formula, space group, functional, result
Lu2CoGa3, P-3m1, r2SCAN, magnetic moment per atom 0.0 μB per atom
Cs2CaMgAs2, Ibam, HSE06, "calculated smallest direct band-gap energy Eg,dir 2.30 eV; calculated E_gap with SO coupling 2.04 eV"
Ni8GaSi2, C2/m, r2SCAN, formation energy from the elements -0.4 eV/atom
W7Mo5, C2/m, r2SCAN, single-crystal elastic constant C11 488 GPa; single-crystal elastic constant C12 187 GPa; single-crystal elastic constant C13 225 GPa; single-crystal elastic constant C22 528 GPa; single-crystal elastic constant C23 187 GPa; single-crystal elastic constant C33 489 GPa